First-principles data

Compound & Symmetry & Method & Result \\
\hline
Nb$_{2}$Ni$_{3}$Al & P6$_{3}$/mmc & HSE06 & formation enthalpy -0.26 eV per atom \\
Sn$_{3}$GeSi$_{10}$ & Cm & r2SCAN & lattice parameter a 13.34 Å; unit-cell parameter b 4.002 Å; c-axis length 12.11 Å \\
YZr$_{3}$Al$_{8}$ & R3m & HISS & electronic DOS in a window of about ±0.4 eV centered on the Fermi energy 0.285 states/eV per atom \\
YZrZn$_{2}$ & Fm$\bar{3}$m & HSE06 & electronic DOS in a window of about ±0.4 eV centered on the Fermi energy 0.686 states/eV per atom \\